Calculated properties

DFT-r2SCAN predicts that orthorhombic CoNi5Ge3 (Amm2) (remark: doubtful) has an enthalpy of formation of -0.2 eV/atom.
DFT (LDA) predicts that tetragonal TiTa4Mn5 (P4/mmm) (remark: doubtful: it includes the strain energy of another functional's geometry) has an enthalpy of formation of -0.3 eV/atom.
DFT-PBEsol predicts that tetragonal Ni5AgSe (P4/mmm) has an enthalpy of formation of 0.1 eV/atom.
RPA@r2SCAN gives orthorhombic CrFBr2 (Immm) (remark: doubtful: it includes the strain energy of another functional's geometry) an enthalpy of formation of -1.7 eV/atom.
PET-OMat-S (machine-learned potential) predicts that ScRhH6 (R-3m) has an enthalpy of formation of -0.3 eV/atom.
DFT-r2SCAN gives tetragonal Ni6AgAuZn4 (I4/mmm) an enthalpy of formation of -0.1 eV/atom.
DFT-r2SCAN predicts that trigonal CsLiZrF6 (P312) has an enthalpy of formation of -3.7 eV/atom.
r2SCAN+D3(BJ)-ATM gives tetragonal ScTa2Ga4 (I4/mmm) an enthalpy of formation of -0.4 eV/atom.
AM05 predicts that hexagonal Sc3Pd2Ga4 (P-6) has an enthalpy of formation of -0.8 eV/atom.
DFT-PBEsol predicts that rhombohedral Ba6Pt5O15 (R32) has an enthalpy of formation of -1.6 eV/atom.
PET-OMat-S (machine-learned potential) gives cubic Cd3SbI3 (Pm-3m) an enthalpy of formation of -0.3 eV/atom.
DFT-PBEsol predicts that rhombohedral Si4NbC3N2 (R-3m) has an enthalpy of formation of -0.1 eV/atom.
DFT (LDA) predicts that Mg2PbZnS4 (P3m1) (remark: doubtful: it includes the strain energy of another functional's geometry) has an enthalpy of formation of -1.0 eV/atom.
DFT-r2SCAN predicts that ZrV3O6 (R-3) has an enthalpy of formation of -2.8 eV/atom.
DFT (LDA) predicts that V2Te9 (C2/c) (remark: doubtful: it includes the strain energy of another functional's geometry) has an enthalpy of formation of -0.1 eV/atom.
DFT (LDA) gives KLiNb2O6 (R3) an enthalpy of formation of -3.0 eV/atom.